Ti2Rh (I4/mmm), -1.2% biaxial strain in the (001) plane | HSE | Fermi velocity averaged over the Fermi surface 5.628 10⁵ m/s | energy relative to the unstrained structure 4.438 meV atom⁻¹ | mean in-plane stress (negative in compression) -3.966 GPa
AgSn (Cmcm, orthorhombic) | BLYP (remark: doubtful) | Fermi velocity averaged over the Fermi surface 9.917 10⁵ m/s